Simulation summary

Within rev-vdW-DF2, Al4 on S-deficient monolayer MoS2 (freestanding, one S vacancy per 16 top S sites) (unreacted with the surface) (remark: the same calculation in r2SCAN+rVV10 missed its lab check; the flat form isn't level) is found to have an energy of the heaped or upright form less the flat-lying form of -0.20 eV.
Within r2SCAN molecular dynamics, one impact of a neutral 14 eV Ar atom on graphite(0001) slab (polar angle of incidence 60°, impact parameters of 1.38 Å and 1.31 Å with respect to two first-layer C atoms, surface temperature 0 K) (remark: not checked against measurements; one trajectory, not a mean) is found to have a kinetic energy of the reflected Ar of 9.49 eV, a share of its energy that the reflected Ar keeps of 67.8 %, an exit angle of the reflected Ar (from the normal) of 66 degrees and a scattering angle of the reflected Ar (from its incident direction) of 54 degrees.
Within DD-r2SCAN, Li on Zn's site next to a vacancy of O in InGaZnO4 (P2/m) (with its cations ordered, on the O site with 3 In + 1 Zn neighbours at a mean 2.12 Å, net spin 0 μB at charge +1 and 1 μB at charge 0, in a metastable form at charge +1) (remark: one charge is never the lowest (negative U); such values missed their lab check) is found to have a vertical photoionization energy (electron release from charge 0) of 1.73 eV and a vertical emission energy if radiative (hole capture at charge 0) of 2.35 eV.
The band of the Ge-H stretch of GeH bonded to three Si (one mode per cell) at the reacting site before the step Cl* + H* → HCl(g) (at neighbouring atoms of two dimers in one row (Si-Cl and Ge-H)) on otherwise bare Si(001)-2×1 (cell covering 2.4 square nanometres) was studied in PBEsol, where its mean length of the stretching bonds equals 1.541 Å.
An O atom (bonded to H and C; donating an H bond to O) of gaseous acetylacetone (enol) (Hacac) (molecule in vacuo) was studied in HSE06 ΔSCF on r2SCAN+rVV10 geometries, where its core-level O 1s binding energy (from the vacuum level, calibrated to one measured line) equals 538.66 eV and its core-level O 1s binding-energy shift (relative to O bonded to 2 H in gaseous H2O) equals -1.24 eV.
Within HSE06 ΔSCF on r2SCAN+rVV10 geometries, an F atom (in a molecule with no bond to the surface; bonded to H; accepting an H bond from O, donating an H bond to O) of intact adsorbed HF on non-crystalline SiO2 carrying 4.1 OH per nm² of surface (surface coverage 0.69 nm⁻²) (remark: not checked against measurements; one small patch, and a learned potential made the glass; the surface is metastable, as it has a lower form) is found to have a core-level F 1s binding-energy shift (relative to F bonded to H in gaseous HF) of -1.69 eV.
Within ωB97M-V//ωB97X-D3(BJ), the polar dissociation of an isolated Mo(CO)2(PF3) molecule to Mo(CO)(PF3)⁻ and CO⁺ by electron impact (remark: not checked against measurements) is found to have a thermochemical threshold energy at 0 K of 15.31 eV.
Within BEEF-vdW on rescaled rev-vdW-DF2 geometries, the C54-TiSi2(111) slab with one Br atom substituted at the Ti site 4.7 Å below its Si-terminated surface (a < b < c setting, Br relaxes off-site) (remark: the same calculation in rev-vdW-DF2 missed its lab check on pure metals; the clean surface is partly reconstructed) is found to have a substitution energy (Br taken from gaseous HBr minus ½ H2, Ti returned to solid Ti) of 6.39 eV.
the ruthenium (10-15) surface with adsorbed CH3 (1.35 nm² of surface per periodic cell) was studied in r2SCAN+rVV10//rev-vdW-DF2 (remark: the surface itself rearranges; a forced packing, past saturation), where its mean adsorption energy per adsorbate (negative if bound) (14.8 per nm²) equals -1.27 eV.
The reaction O-[C6H15Si]* + MoO2Cl2 → O-MoOCl2(O[C6H15Si])* at a full inhibitor layer of butyl(dimethylamino)dimethylsilane (bound by SiMe2(nBu)(NMe2) + H* → SiC6H15* + C2H7N; 2.7 per nm²) on non-crystalline Al2O3 with 7.2 surface OH groups per square nanometer (A = 1.11 nm², P = 10 Pa) was studied in transition-state theory on r2SCAN+rVV10 (remark: not checked against measurements; a higher saddle may lie on the way; an unconfirmed saddle; one patch of a glass that a learned potential made; the slab has a lower form; with estimated vibrations), where its Arrhenius activation energy of the reaction from the adsorbed state (400 °C) equals 1.19 eV, its log10 of the prefactor of the reaction from the adsorbed state in s⁻¹ (400 °C) equals 11.4, its log10 of the rate constant of the reaction from the adsorbed state in s⁻¹ (400 °C) equals 2.5, its log10 of the reverse rate constant in s⁻¹ (400 °C) equals 2.0 and its log10 of the forward rate per site in s⁻¹, ignoring the reverse reaction (400 °C) equals -7.3.
An In atom (neighbours O at 2.09, 2.24, 2.26, 2.31 and 2.36 Å; nearest metal In at 3.26 Å; 2.0 Å from the defect) with the most spin in its sphere at an O vacancy (charge +1; the missing O was bonded to 2 In and 2 Zn; nearest metals In at 2.0 Å, Zn at 2.0 Å, In at 2.5 Å, Zn at 2.7 Å and Zn at 3.1 Å) in amorphous In-Ga-Zn oxide (In:Ga:Zn = 5:1:6) was studied in HSE06 on r2SCAN geometries (remark: not checked against measurements; a learned potential made the glass; it may ionize in a larger cell; this method's Ga and In couplings were 30 to 70% too small in two measured radicals; the isotropic part lacks core polarization; this form is never the stable one in HSE06), where its isotropic ¹¹⁵In hyperfine coupling equals 3305 MHz, its principal ¹¹⁵In hyperfine value (smallest in size) equals 3253 MHz, its principal ¹¹⁵In hyperfine value (middle in size) equals 3253 MHz and its principal ¹¹⁵In hyperfine value (largest in size) equals 3408 MHz.
an isolated system of one neutral phosphorus atom and one neutral lanthanum atom (most stable electronic state found, E = 0 for the dissociated atoms) was studied in scalar-relativistic Hartree-Fock (remark: not checked against measurements), where its interaction energy (1.2 Å apart) equals 77.35 eV, its interaction energy (1.3 Å apart) equals 52.01 eV, its interaction energy (1.4 Å apart) equals 34.71 eV, its interaction energy (1.5 Å apart) equals 22.94 eV, its interaction energy (1.6 Å apart) equals 14.72 eV and its interaction energy (1.8 Å apart) equals 5.501 eV.
Si–Si bond scission by HF2⁻ in water for the silicon model cluster Si(OH)3–SiH3 (extra explicit waters: 6, etchant: 1 M, mechanism: associative) was studied in LC-ωPBE-D3(BJ)/SMD//B3LYP-D4 (remark: this method missed its lab check; the change with temperature is unreliable), where its log10 of the Eyring rate per bond in s⁻¹ (80 °C, 1 mol/L of etchant) equals -0.6.
Within r2SCAN+rVV10, the reaction O-H* + Sn(NMe2)4 → O-Sn(NMe2)3* + HNMe2 (first ligand exchange) on hydroxylated HfO2 (monoclinic) (-111), 2.3 terminal + 2.3 bridging OH/nm^2 (cell cross-section 1.31 nm² parallel to the surface) (remark: not checked against measurements) is found to have an adsorption energy before reaction (negative if bound) of -2.39 eV, a reaction energy (from the separated reactants to the separated products) of -2.51 eV, a reaction energy (from the separated reactants to the separated products, at the best site found) of -3.05 eV, a reaction energy (from the separated reactants to the adsorbed products, before desorption) of -3.17 eV and a desorption energy of the gaseous product of 0.65 eV.
Within LAK + defect scattering theory, substitutional O (O_Si) in the off-centre configuration in tetragonal WSi2 (I4/mmm, No. 139) (remark: not checked against measurements; only the initial slope, as a whole at.% may add far less; may not be converged with the cell's size) is found to have a residual resistivity in the dilute limit (averaged over directions) of 75.4 μΩ cm per at.%.
The reaction Mo(C6H6)2 → Mo(C6H6)* + C6H6 on hydroxylated monoclinic ZrO2(-111), with 4.5 bridging OH per nm² (1.33 nm² cell, gas at 10 Pa) was studied in transition-state theory on HSE06-D3(BJ)//r2SCAN+rVV10 (remark: r2SCAN+rVV10 missed its lab check on sticking probabilities; a lower path may exist; a structure isn't fully relaxed; from a constrained structure, not a true saddle; with estimated vibrations), where its log10 of the net rate per site in s⁻¹, ignoring competing reactions (150 °C) equals -15.2, its log10 of the net rate per site in s⁻¹, ignoring competing reactions (250 °C) equals -12.3, its log10 of the net rate per site in s⁻¹, ignoring competing reactions (350 °C) equals -10.3 and its log10 of the net rate per site in s⁻¹, ignoring competing reactions (450 °C) equals -8.9.
Within rev-vdW-DF2, Ge substituting for one Mo atom at a depth of 4.6 Å in Mo(100) (remark: this method missed its lab check on pure metals) is found to have a substitution energy (Ge taken from solid Ge, Mo returned to solid Mo) of 0.43 eV.
Within ωB97M-V/C-PCM//B3LYP-D4, the combined attack of HF and H3O⁺ on Si(OH)2F-OH with Si–O bond breaking in aqueous medium (3 additional explicit water molecules, 1 M preassociated etchant, associative pathway) (remark: this method missed its lab check) is found to have a Gibbs energy of the reactant complex relative to the separated reactants (25 °C) of 23.4 kJ/mol, a Gibbs energy of the first transition state relative to the separated reactants (Si-F forms and H transfer, 25 °C) of 54.8 kJ/mol, a Gibbs energy of the first intermediate relative to the separated reactants (adduct, 25 °C) of 45.3 kJ/mol, a Gibbs energy of the second intermediate relative to the separated reactants (adduct, 25 °C) of 14.1 kJ/mol, a Gibbs energy of the third transition state relative to the separated reactants (Si-O breaks, 25 °C) of 15.9 kJ/mol and a Gibbs energy of the product complex relative to the separated reactants (25 °C) of 2.8 kJ/mol.
Within rev-vdW-DF2, 1T-HfS2 (monolayer, free-standing), defect: Ti adatom (remark: such values missed their lab check) is found to have a transition level above valence band (+2/+1) of 0.25 eV, a transition level below conduction band (+2/+1) of 0.97 eV, a transition level relative to the vacuum level (+2/+1) of -6.27 eV, a transition level above valence band (+1/0) of 0.83 eV, a transition level below conduction band (+1/0) of 0.39 eV and a transition level relative to the vacuum level (+1/0) of -5.69 eV.
A surface Si atom (bonded to 3 N, and to Br of the adsorbate; 0.2 Å below the adsorbate-free surface's top heavy atom) beside reacted HBr (split into Br (on Si) and H (on N)) on bare β-Si3N4(0001) (coverage 0.67 per nm²) was studied in PBEsol ΔSCF on r2SCAN+rVV10 geometries (remark: its lab check passed, but had no case like this; the surface is metastable, as it has a lower form; other products may be lower), where its core-level Si 2p3/2 binding energy (from the vacuum level of the adsorbate-free surface, calibrated to one measured line) equals 107.48 eV and its core-level Si 2p3/2 binding-energy shift (relative to the substrate's own line) equals 0.75 eV.
A Ga atom (neighbours O at 1.87, 1.89, 1.91, 1.97 and 2.07 Å; nearest metal Ga at 2.95 Å) in In-Ga-Zn oxide (amorphous, 3:1:2 metal atomic ratio) (no defects, quench #4) was studied in r2SCAN ΔSCF (remark: not checked against measurements; a learned potential made the glass), where its core-level Ga 2p binding-energy shift (relative to its element's mean in the defect-free film) equals -0.30 eV.
a substrate-free Hf0.5Zr0.5O2 film with a thickness of 8 cation layers, cut parallel to the (011) plane of the polar Pca21 crystal (P ∥ c, alt. Hf/Zr planes, Cl⁻ ads. on (+) face, H⁺ ads. on (−) face, 1 each per 37 Å²) was studied in r2SCAN on r2SCAN+rVV10 geometries (remark: not checked against measurements; rough, as the bare film leaves this phase), where its energy change from the bare film (per pair of charges put on the faces, taking up HCl, negative if favorable) equals -1.439 eV.
Within ωB97M-V//ωB97X-D3(BJ), the gas-phase dissociative ionization e⁻ + Hf(NEtMe) → Hf⁺ + NEtMe + 2 e⁻ (remark: not checked against measurements; spin-contaminated; an atom's spin-orbit lowering may be too small) is found to have a thermochemical threshold energy at 0 K of 10.28 eV.
Within r2SCAN+rVV10, an isolated ZnO(10-10) slab of 6 cation planes built from the P6_3mc wurtzite phase (2×1 cell, with 1 × (3 O replaced by 2 N) on each face per 34 Å² cell) (remark: not checked against measurements) is found to have an effective coordination number in cation layer 1 (counted from the surface, mean of both faces) of 2.7, an effective coordination number in cation layer 2 (counted from the surface, mean of both faces) of 4.0 and an effective coordination number in cation layer 3 (counted from the surface, mean of both faces) of 4.0.
La-doped ferroelectric orthorhombic ZrO2 (Pca2_1, 12.5% of cation sites) with charge-compensating vacancies on 3.12% of the O sites and the dopants successively filling adjacent cation planes perpendicular to the a axis (fully relaxed (zero stress), Zr28La4O62 supercell, single ferroelectric domain, Voigt axes 1 ∥ long lattice vector and 3 ∥ P counted from fluorite) was studied in r2SCAN+rVV10 (remark: not checked against measurements; a more distorted form of the stress-free polar phase is lower), where its elastic constant C44 equals 61 GPa, its elastic constant C55 equals 60 GPa and its elastic constant C66 equals 71 GPa.
Within r2SCAN+rVV10, one Mg atom on free-standing monolayer 1T-ZrS2 with one S vacancy in the upper face (where it lands from above) (remark: the spin state depends on the k-mesh) is found to have a Hirshfeld moment of Mg of 0.00 μB and a net spin moment of 2 μB.
Within B2GP-PLYP-D3(BJ)//ωB97X-D3(BJ), the gas-phase dissociative ionization e⁻ + Si(OMe)3(OEt) → Si(OMe)3⁺ + OEt + 2 e⁻ (remark: not checked against measurements; a structure keeps a stray imaginary mode) is found to have a thermochemical threshold energy at 0 K of 11.29 eV.
an isolated system of one neutral nickel atom and one neutral ruthenium atom (lowest state identified, atoms colliding head-on, vs. initial relative kinetic energy) was studied in scalar-relativistic LDA (remark: not checked against measurements), where its distance of closest approach (at 1 eV) equals 1.578 Å, its distance of closest approach (at 3 eV) equals 1.521 Å, its distance of closest approach (at 10 eV) equals 1.398 Å, its distance of closest approach (at 30 eV) equals 1.232 Å, its distance of closest approach (at 100 eV) equals 1.013 Å and its distance of closest approach (at 300 eV) equals 0.805 Å.
the gas-phase reaction tmeda → CH3N(CH3)CHCH2 + HN(CH3)2 (tmeda: tetramethylethylenediamine) was studied in CCSD(T)//PBE0-D3(BJ) (remark: not checked against measurements), where its reaction enthalpy at 298 K equals 53.1 kJ/mol.
Al-substituting Zr at the [001] symmetric tilt Σ5 (210) grain boundary in CsCl-type NiAl (0.73 nm² per solute atom) was studied in r2SCAN (remark: not checked against measurements), where its segregation energy from a substitutional site in bulk NiAl (negative if bound) (most stable site) equals -1.47 eV.
Within PBE0-D3(BJ)//ωB97X-D3(BJ), the vapor-phase elimination of atomic Br from HfCl2Br to give HfCl2 (remark: not checked against measurements) is found to have a bond dissociation energy at 0 K of 4.57 eV.
C on O's site next to interstitial Ga in beta-Ga2O3 (C2/m) (charge +1, at a 3-fold site of O and a 4-fold site of Ga, C1 but nearly Cs symmetry, local vibrational mode: the only one) was studied in r2SCAN, where its share of the mode's kinetic energy (on the defect's C) equals 0.88 and its share of the mode's kinetic energy (on a Ga 1.82 Å from the defect's C) equals 0.05.